Calculated properties

Task: estimate the r2SCAN+rVV10 result for BaZn2O3 (Cmc21).
Answer: shear modulus 29 GPa and Young's modulus 81 GPa